VS2 (P-3m1); PBEsol; computed band gap: 0.00 eV